Computed values

When Au2MnSc in P4/mmm, No. 123 is calculated with r2SCAN (remark: not the ground state), the calculated electronic band gap is 0.0 eV. When Cr3Hf4 in I4/mmm, No. 139 is calculated with PET-OMat-S (machine-learned potential) (remark: without LO-TO splitting), the top zone-centre optical mode is 254 cm-1. We ran rev-vdW-DF2 on Br in P2_1/c, No. 14 and found that its compression modulus is 14 GPa. Measurements on Br (solid, Cmce) find a bulk modulus of 14.3 GPa. We ran PET-OMat-S (machine-learned potential) on Sc4Ru3Pd in Cmmm and found that its formation enthalpy is -0.7 eV per atom.